scalar-relativistic r2SCAN run on isolated F⁰–Cs⁰ atom pair, lowest electronic state identified finished: HOMO eigenvalue at an interatomic distance of 0.2 Å = -2.79 eV, HOMO eigenvalue at an interatomic distance of 0.25 Å = -2.97 eV, HOMO eigenvalue at an interatomic distance of 0.3 Å = -3.84 eV, HOMO eigenvalue at an interatomic distance of 0.35 Å = -1.22 eV, HOMO eigenvalue at an interatomic distance of 0.4 Å = -1.87 eV, HOMO eigenvalue at an interatomic distance of 0.45 Å = -2.17 eV
scalar-relativistic r2SCAN run on isolated Ar⁰–Mn⁰ atom pair, lowest electronic state identified finished: HOMO eigenvalue at an interatomic distance of 3 Å = -4.22 eV, HOMO eigenvalue at an interatomic distance of 3.25 Å = -4.35 eV, HOMO eigenvalue at an interatomic distance of 3.5 Å = -4.44 eV
scalar-relativistic r2SCAN run on isolated N⁰–Au⁰ atom pair, lowest electronic state identified finished: HOMO eigenvalue at an interatomic distance of 1.8 Å = -6.89 eV
scalar-relativistic r2SCAN run on an isolated pair of neutral Na and Ru atoms, lowest electronic state found finished: HOMO eigenvalue at an interatomic distance of 1.1 Å = -3.82 eV, HOMO eigenvalue at an interatomic distance of 1.2 Å = -3.98 eV, HOMO eigenvalue at an interatomic distance of 1.3 Å = -4.24 eV, HOMO eigenvalue at an interatomic distance of 1.4 Å = -4.07 eV, HOMO eigenvalue at an interatomic distance of 1.5 Å = -3.84 eV, HOMO eigenvalue at an interatomic distance of 1.6 Å = -3.60 eV
scalar-relativistic r2SCAN run on an isolated pair of neutral Mn and Bi atoms, lowest electronic state found finished: HOMO eigenvalue at an interatomic distance of 0.35 Å = -2.85 eV, HOMO eigenvalue at an interatomic distance of 0.4 Å = -3.33 eV, HOMO eigenvalue at an interatomic distance of 0.45 Å = -3.91 eV, HOMO eigenvalue at an interatomic distance of 0.5 Å = -4.54 eV, HOMO eigenvalue at an interatomic distance of 0.6 Å = -4.34 eV, HOMO eigenvalue at an interatomic distance of 0.7 Å = -3.73 eV
scalar-relativistic r2SCAN run on isolated N⁰–In⁰ atom pair, lowest electronic state identified finished: HOMO eigenvalue at an interatomic distance of 0.15 Å = -7.66 eV, HOMO eigenvalue at an interatomic distance of 0.2 Å = -7.30 eV, HOMO eigenvalue at an interatomic distance of 0.25 Å = -7.13 eV, HOMO eigenvalue at an interatomic distance of 0.3 Å = -6.68 eV, HOMO eigenvalue at an interatomic distance of 0.35 Å = -6.74 eV, HOMO eigenvalue at an interatomic distance of 0.4 Å = -7.24 eV
scalar-relativistic r2SCAN run on isolated V⁰–Mn⁰ atom pair, lowest electronic state identified finished: HOMO eigenvalue at an interatomic distance of 1.1 Å = -3.93 eV, HOMO eigenvalue at an interatomic distance of 1.2 Å = -3.98 eV, HOMO eigenvalue at an interatomic distance of 1.3 Å = -4.07 eV, HOMO eigenvalue at an interatomic distance of 1.4 Å = -4.21 eV, HOMO eigenvalue at an interatomic distance of 1.5 Å = -4.38 eV, HOMO eigenvalue at an interatomic distance of 1.6 Å = -4.23 eV
scalar-relativistic r2SCAN run on isolated Na⁰–Te⁰ atom pair, lowest electronic state identified finished: HOMO eigenvalue at an interatomic distance of 0.25 Å = -3.22 eV, HOMO eigenvalue at an interatomic distance of 0.3 Å = -2.99 eV, HOMO eigenvalue at an interatomic distance of 0.35 Å = -1.93 eV, HOMO eigenvalue at an interatomic distance of 0.45 Å = -1.85 eV, HOMO eigenvalue at an interatomic distance of 0.5 Å = -2.01 eV, HOMO eigenvalue at an interatomic distance of 0.6 Å = -2.99 eV
scalar-relativistic r2SCAN run on isolated Al⁰–Sn⁰ atom pair, lowest electronic state identified finished: HOMO eigenvalue at an interatomic distance of 0.6 Å = -2.46 eV, HOMO eigenvalue at an interatomic distance of 0.7 Å = -5.08 eV, HOMO eigenvalue at an interatomic distance of 0.8 Å = -7.00 eV, HOMO eigenvalue at an interatomic distance of 0.9 Å = -6.52 eV, HOMO eigenvalue at an interatomic distance of 1 Å = -6.15 eV, HOMO eigenvalue at an interatomic distance of 1.1 Å = -6.10 eV
scalar-relativistic r2SCAN run on isolated Cl⁰–W⁰ atom pair, lowest electronic state identified finished: HOMO eigenvalue at an interatomic distance of 0.7 Å = -5.01 eV, HOMO eigenvalue at an interatomic distance of 0.8 Å = -4.84 eV, HOMO eigenvalue at an interatomic distance of 0.9 Å = -4.09 eV, HOMO eigenvalue at an interatomic distance of 1 Å = -3.82 eV, HOMO eigenvalue at an interatomic distance of 1.1 Å = -4.15 eV, HOMO eigenvalue at an interatomic distance of 1.2 Å = -4.16 eV
scalar-relativistic r2SCAN run on isolated Mn⁰–Zr⁰ atom pair, lowest electronic state identified finished: HOMO eigenvalue at an interatomic distance of 0.6 Å = -2.83 eV, HOMO eigenvalue at an interatomic distance of 0.7 Å = -2.91 eV, HOMO eigenvalue at an interatomic distance of 0.8 Å = -3.08 eV, HOMO eigenvalue at an interatomic distance of 0.9 Å = -3.00 eV, HOMO eigenvalue at an interatomic distance of 1 Å = -2.96 eV, HOMO eigenvalue at an interatomic distance of 1.1 Å = -2.96 eV
scalar-relativistic r2SCAN run on an isolated pair of neutral F and In atoms, lowest electronic state found finished: HOMO eigenvalue at an interatomic distance of 0.2 Å = -6.03 eV, HOMO eigenvalue at an interatomic distance of 0.25 Å = -5.71 eV, HOMO eigenvalue at an interatomic distance of 0.3 Å = -5.62 eV, HOMO eigenvalue at an interatomic distance of 0.35 Å = -5.36 eV, HOMO eigenvalue at an interatomic distance of 0.4 Å = -4.55 eV, HOMO eigenvalue at an interatomic distance of 0.45 Å = -4.31 eV
scalar-relativistic r2SCAN run on isolated Ge⁰–In⁰ atom pair, lowest electronic state identified finished: HOMO eigenvalue at an interatomic distance of 2.4 Å = -4.83 eV
scalar-relativistic r2SCAN run on isolated C⁰–Ti⁰ atom pair, lowest electronic state identified finished: HOMO eigenvalue at an interatomic distance of 0.1 Å = -2.28 eV, HOMO eigenvalue at an interatomic distance of 0.125 Å = -4.48 eV, HOMO eigenvalue at an interatomic distance of 0.15 Å = -4.56 eV, HOMO eigenvalue at an interatomic distance of 0.2 Å = -4.66 eV, HOMO eigenvalue at an interatomic distance of 0.25 Å = -4.69 eV, HOMO eigenvalue at an interatomic distance of 0.3 Å = -4.69 eV
scalar-relativistic r2SCAN run on isolated Ar⁰–Sc⁰ atom pair, lowest electronic state identified finished: HOMO eigenvalue at an interatomic distance of 3 Å = -3.45 eV, HOMO eigenvalue at an interatomic distance of 3.25 Å = -3.53 eV, HOMO eigenvalue at an interatomic distance of 3.5 Å = -3.58 eV
scalar-relativistic r2SCAN run on an isolated pair of neutral He and F atoms, lowest electronic state found finished: HOMO eigenvalue at an interatomic distance of 0.05 Å = -2.99 eV, HOMO eigenvalue at an interatomic distance of 0.07 Å = -2.93 eV, HOMO eigenvalue at an interatomic distance of 0.1 Å = -2.87 eV, HOMO eigenvalue at an interatomic distance of 0.125 Å = -2.83 eV, HOMO eigenvalue at an interatomic distance of 0.15 Å = -2.81 eV, HOMO eigenvalue at an interatomic distance of 0.2 Å = -2.84 eV
scalar-relativistic r2SCAN run on isolated N⁰–Y⁰ atom pair, lowest electronic state identified finished: HOMO eigenvalue at an interatomic distance of 0.15 Å = -4.52 eV, HOMO eigenvalue at an interatomic distance of 0.2 Å = -4.49 eV, HOMO eigenvalue at an interatomic distance of 0.25 Å = -4.65 eV, HOMO eigenvalue at an interatomic distance of 0.3 Å = -4.76 eV, HOMO eigenvalue at an interatomic distance of 0.35 Å = -4.31 eV, HOMO eigenvalue at an interatomic distance of 0.4 Å = -4.20 eV
scalar-relativistic r2SCAN run on an isolated pair of neutral Co and Bi atoms, lowest electronic state found finished: HOMO eigenvalue at an interatomic distance of 0.8 Å = -4.83 eV, HOMO eigenvalue at an interatomic distance of 0.9 Å = -5.71 eV, HOMO eigenvalue at an interatomic distance of 1 Å = -5.58 eV, HOMO eigenvalue at an interatomic distance of 1.1 Å = -4.92 eV, HOMO eigenvalue at an interatomic distance of 1.2 Å = -5.12 eV, HOMO eigenvalue at an interatomic distance of 1.3 Å = -4.62 eV
scalar-relativistic r2SCAN run on an isolated pair of neutral Hf and Ta atoms, lowest electronic state found finished: HOMO eigenvalue at an interatomic distance of 1.5 Å = -2.94 eV, HOMO eigenvalue at an interatomic distance of 1.6 Å = -2.66 eV, HOMO eigenvalue at an interatomic distance of 1.8 Å = -3.66 eV, HOMO eigenvalue at an interatomic distance of 2 Å = -3.23 eV, HOMO eigenvalue at an interatomic distance of 2.2 Å = -3.93 eV
scalar-relativistic r2SCAN run on isolated Fe⁰–Pd⁰ atom pair, lowest electronic state identified finished: HOMO eigenvalue at an interatomic distance of 0.7 Å = -4.30 eV, HOMO eigenvalue at an interatomic distance of 0.8 Å = -4.40 eV, HOMO eigenvalue at an interatomic distance of 0.9 Å = -4.46 eV, HOMO eigenvalue at an interatomic distance of 1 Å = -4.39 eV, HOMO eigenvalue at an interatomic distance of 1.1 Å = -4.16 eV, HOMO eigenvalue at an interatomic distance of 1.2 Å = -4.05 eV
scalar-relativistic r2SCAN run on isolated S⁰–Ir⁰ atom pair, lowest electronic state identified finished: HOMO eigenvalue at an interatomic distance of 1.3 Å = -4.49 eV, HOMO eigenvalue at an interatomic distance of 1.4 Å = -4.53 eV, HOMO eigenvalue at an interatomic distance of 1.5 Å = -4.67 eV, HOMO eigenvalue at an interatomic distance of 1.6 Å = -4.87 eV, HOMO eigenvalue at an interatomic distance of 1.8 Å = -5.73 eV, HOMO eigenvalue at an interatomic distance of 2 Å = -5.97 eV
scalar-relativistic r2SCAN run on isolated Pd⁰–Xe⁰ atom pair, lowest electronic state identified finished: HOMO eigenvalue at an interatomic distance of 0.35 Å = -5.21 eV, HOMO eigenvalue at an interatomic distance of 0.4 Å = -5.19 eV, HOMO eigenvalue at an interatomic distance of 0.45 Å = -5.26 eV, HOMO eigenvalue at an interatomic distance of 0.5 Å = -4.49 eV, HOMO eigenvalue at an interatomic distance of 0.6 Å = -4.63 eV, HOMO eigenvalue at an interatomic distance of 0.7 Å = -2.95 eV
scalar-relativistic r2SCAN run on an isolated pair of neutral Cu and In atoms, lowest electronic state found finished: HOMO eigenvalue at an interatomic distance of 0.3 Å = -1.77 eV, HOMO eigenvalue at an interatomic distance of 0.35 Å = -6.11 eV, HOMO eigenvalue at an interatomic distance of 0.4 Å = -6.92 eV, HOMO eigenvalue at an interatomic distance of 0.45 Å = -6.33 eV, HOMO eigenvalue at an interatomic distance of 0.5 Å = -5.83 eV, HOMO eigenvalue at an interatomic distance of 0.6 Å = -5.15 eV
scalar-relativistic r2SCAN run on isolated Ga⁰–Mo⁰ atom pair, lowest electronic state identified finished: HOMO eigenvalue at an interatomic distance of 0.7 Å = -4.21 eV, HOMO eigenvalue at an interatomic distance of 0.8 Å = -4.28 eV, HOMO eigenvalue at an interatomic distance of 0.9 Å = -4.69 eV, HOMO eigenvalue at an interatomic distance of 1 Å = -4.80 eV, HOMO eigenvalue at an interatomic distance of 1.1 Å = -4.25 eV, HOMO eigenvalue at an interatomic distance of 1.2 Å = -3.77 eV
scalar-relativistic r2SCAN run on isolated P⁰–Zn⁰ atom pair, lowest electronic state identified finished: HOMO eigenvalue at an interatomic distance of 0.5 Å = -2.87 eV, HOMO eigenvalue at an interatomic distance of 0.6 Å = -7.17 eV, HOMO eigenvalue at an interatomic distance of 0.7 Å = -7.45 eV, HOMO eigenvalue at an interatomic distance of 0.8 Å = -7.22 eV, HOMO eigenvalue at an interatomic distance of 0.9 Å = -6.78 eV, HOMO eigenvalue at an interatomic distance of 1 Å = -6.45 eV
scalar-relativistic r2SCAN run on isolated Mn⁰–Cs⁰ atom pair, lowest electronic state identified finished: HOMO eigenvalue at an interatomic distance of 0.3 Å = -4.00 eV, HOMO eigenvalue at an interatomic distance of 0.35 Å = -3.57 eV, HOMO eigenvalue at an interatomic distance of 0.4 Å = -5.83 eV, HOMO eigenvalue at an interatomic distance of 0.45 Å = -6.13 eV, HOMO eigenvalue at an interatomic distance of 0.5 Å = -5.99 eV, HOMO eigenvalue at an interatomic distance of 0.6 Å = -5.59 eV
scalar-relativistic r2SCAN run on an isolated pair of neutral P and Tc atoms, lowest electronic state found finished: HOMO eigenvalue at an interatomic distance of 1.1 Å = -4.02 eV, HOMO eigenvalue at an interatomic distance of 1.2 Å = -3.20 eV, HOMO eigenvalue at an interatomic distance of 1.3 Å = -3.90 eV, HOMO eigenvalue at an interatomic distance of 1.4 Å = -3.88 eV, HOMO eigenvalue at an interatomic distance of 1.5 Å = -3.72 eV, HOMO eigenvalue at an interatomic distance of 1.6 Å = -3.70 eV
scalar-relativistic r2SCAN run on isolated N⁰–La⁰ atom pair, lowest electronic state identified finished: HOMO eigenvalue at an interatomic distance of 0.2 Å = -1.97 eV, HOMO eigenvalue at an interatomic distance of 0.25 Å = -3.12 eV, HOMO eigenvalue at an interatomic distance of 0.3 Å = -3.42 eV, HOMO eigenvalue at an interatomic distance of 0.35 Å = -1.06 eV, HOMO eigenvalue at an interatomic distance of 0.4 Å = -2.58 eV, HOMO eigenvalue at an interatomic distance of 0.45 Å = -2.56 eV
scalar-relativistic r2SCAN run on isolated Zn⁰–Pt⁰ atom pair, lowest electronic state identified finished: HOMO eigenvalue at an interatomic distance of 0.8 Å = -5.31 eV, HOMO eigenvalue at an interatomic distance of 0.9 Å = -5.16 eV, HOMO eigenvalue at an interatomic distance of 1 Å = -5.00 eV, HOMO eigenvalue at an interatomic distance of 1.1 Å = -4.87 eV, HOMO eigenvalue at an interatomic distance of 1.2 Å = -4.74 eV, HOMO eigenvalue at an interatomic distance of 1.3 Å = -4.63 eV
scalar-relativistic r2SCAN run on an isolated pair of neutral B and N atoms, lowest electronic state found finished: HOMO eigenvalue at an interatomic distance of 0.05 Å = -4.51 eV, HOMO eigenvalue at an interatomic distance of 0.07 Å = -4.41 eV, HOMO eigenvalue at an interatomic distance of 0.1 Å = -4.11 eV, HOMO eigenvalue at an interatomic distance of 0.125 Å = -3.61 eV, HOMO eigenvalue at an interatomic distance of 0.15 Å = -3.39 eV, HOMO eigenvalue at an interatomic distance of 0.2 Å = -3.37 eV
scalar-relativistic r2SCAN run on an isolated pair of neutral Rb and Au atoms, lowest electronic state found finished: HOMO eigenvalue at an interatomic distance of 0.8 Å = -2.68 eV, HOMO eigenvalue at an interatomic distance of 0.9 Å = -3.04 eV, HOMO eigenvalue at an interatomic distance of 1 Å = -3.20 eV, HOMO eigenvalue at an interatomic distance of 1.1 Å = -3.27 eV, HOMO eigenvalue at an interatomic distance of 1.2 Å = -3.28 eV, HOMO eigenvalue at an interatomic distance of 1.3 Å = -3.27 eV
scalar-relativistic r2SCAN run on isolated Ni⁰–Ag⁰ atom pair, lowest electronic state identified finished: HOMO eigenvalue at an interatomic distance of 0.7 Å = -5.18 eV, HOMO eigenvalue at an interatomic distance of 0.8 Å = -5.14 eV, HOMO eigenvalue at an interatomic distance of 0.9 Å = -4.90 eV, HOMO eigenvalue at an interatomic distance of 1 Å = -4.56 eV, HOMO eigenvalue at an interatomic distance of 1.1 Å = -4.26 eV, HOMO eigenvalue at an interatomic distance of 1.2 Å = -4.10 eV